Calculated properties

crystal  space group  case  theory  remark  result
(2×1) Si(100) with one hydrogen atom chemisorbed on each atom of the surface dimers  -  etch step (*Si)SiBr3 → *SiBr + SiBr2(g) (SiBr2 leaving; once the site has reacted with 2 HBr), supercell cross-section 1.18 nm²  HSE06-D3(BJ)//r²SCAN+rVV10  its k-points omit Γ, so the gap may be too wide; may include the relief of strain in an etched pit  computed gap of the thin slab with its surface states (after the step, with any gaseous product gone) 2.29 eV; highest occupied level of the slab (after the step, with any gaseous product gone, relative to vacuum) -5.67 eV; lowest unoccupied level of the slab (after the step, with any gaseous product gone, relative to vacuum) -3.38 eV
bare C54-TiSi2(001)  -  Ge atom (in GeH3; bonded to 3 H, and to Si and Ti of the surface) of reacted GeH4 (split into GeH3 (on Si and Ti) and H (on Si and Ti)), coverage 0.64 per nm²  r²SCAN+rVV10  the thin slab distorts; the surface is metastable, as it has a lower form; other products may be lower  shortest bond length Ge-H 1.54 Å; longest bond length Ge-H 1.65 Å; bond length Ge-Si (to the surface) 2.44 Å; bond length Ge-Ti (to the surface) 2.78 Å; height above the adsorbate-free surface's top heavy atom 2.2 Å
amorphous Si2N2O with 1.7 NH2, 3.4 OH and 3.4 NH per nm²  -  reaction MoF6 → MoF5* + F* (opening one of the surface's Si-N bonds), 1.18 nm² cell, gas at 10 Pa  transition-state theory on r²SCAN+rVV10  this method missed its lab check on sticking probabilities; a higher saddle may lie on the way; includes a surface proton's move; its edge-sharing tetrahedra may be unusually reactive; one patch of a glass that a learned potential made; the slab has a lower form; with estimated vibrations  log10 of the prefactor of the reaction from the adsorbed state in s⁻¹ (250 °C) 13.1; log10 of the rate constant of the reaction from the adsorbed state in s⁻¹ (250 °C) -1.5
bare W(110)  -  surface W atom (bonded to 10 W, and to O and C of the adsorbate; level with the adsorbate-free surface's top heavy atom; one of 3 alike) beside intact adsorbed Mo(CO)6, coverage 0.88 per nm²  PBEsol ΔSCF on r²SCAN+rVV10 geometries  its lab check passed, but had no case like this; at best metastable, as a reacted form is lower  core-level W 4f7/2 binding energy (from the Fermi level, calibrated to one measured line) 31.35 eV; core-level W 4f7/2 binding-energy shift (relative to the substrate's own line) -0.04 eV
the gas-phase dissociative electron attachment e⁻ + GeH3(SH) → GeH2(SH)⁻ + H  -  -  CCSD(T)//ωB97X-D3(BJ)  not checked against measurements  thermochemical threshold energy at 0 K 1.41 eV
baddeleyite-type (P21/c) HfO2 with Al substituting 6.25% of the cations, dopant-compensating vacancies on 1.56% of the O sites and additional uncompensated vacancies on 1.56% of the O sites  -  zero external stress, random alloy modelled by one Hf30Al2O62 SQS  GGA-PBEsol  not checked against measurements  energy relative to the polar Pca21 phase -39.1 meV per formula unit
gas-phase reaction SiCl(CH3)3 + B(OH)(OSiH3)2 → Si(CH3)3(OB(OSiH3)2) + HCl  -  second reactant: a molecular model of boron's hydroxyl; surface modeled: silica  transition-state theory with Eckart tunneling on r²SCAN-D4//ωB97X-D3(BJ)  not checked against measurements  log10 of the rate constant in cm³ molecule⁻¹ s⁻¹ (100 °C, high-pressure limit) -32.1; log10 of the rate constant in cm³ molecule⁻¹ s⁻¹ (200 °C, high-pressure limit) -28.6; log10 of the rate constant in cm³ molecule⁻¹ s⁻¹ (300 °C, high-pressure limit) -26.3; log10 of the rate constant in cm³ molecule⁻¹ s⁻¹ (400 °C, high-pressure limit) -24.7
vapor-phase ligand metathesis of ScCl3 with SiH2Cl2 giving ScHCl2 and SiHCl3  -  -  ωB97X-D3(BJ)  -  Sc-Cl distance (reacting bond in the first reactant) 2.27 Å; Sc-Cl Mayer bond order (reacting bond in the first reactant) 1.09; Hirshfeld charge on the Sc in the first reactant 0.70 e; Si-H distance (reacting bond in the second reactant) 1.47 Å; Si-H Mayer bond order (reacting bond in the second reactant) 0.94; Hirshfeld charge on the Si in the second reactant 0.35 e
InGaZnO4 (IGZO)  P2/m, No. 10  complex formed by Zn on the Ga site and a Sn substitutional on In, Ga and Zn ordered in rows, charge +1, spin 1/2, on the In site with 6 O at a mean 2.19 Å, about Cs symmetry, nucleus: In with 6 O at 2.15 to 2.25 Å, 3.14 Å from the atom with the most spin  DD-PBE0 on HSE06 geometries  the isotropic part lacks core polarization  isotropic ¹¹⁵In hyperfine coupling a -13.0 MHz; axial ¹¹⁵In hyperfine coupling b (A∥ = a + 2b) -0.42 MHz
Er-substituted wurtzite GaN (50% cation-site substitution)  -  zero pressure, one Ga24Er24N48 SQS, single-domain state  r²SCAN+rVV10  this method missed its lab check  piezoelectric constant d33,f of a clamped film (along c) 14.48 pm/V
CF2CO on Ir(211)  -  -  detailed balance with unit sticking on rev-vdW-DF2  this method missed its lab check on binding energies  log10 of the desorption rate constant in s⁻¹ (200 °C) -16.6; log10 of the desorption rate constant in s⁻¹ (300 °C) -10.4; log10 of the desorption rate constant in s⁻¹ (400 °C) -6.0
gaseous IrF(CO)  -  name: carbonylfluoroiridium  ωB97X-D3(BJ)  -  zero-point energy 0.278 eV; lowest harmonic wavenumber 92 cm-1; highest harmonic wavenumber 2150 cm-1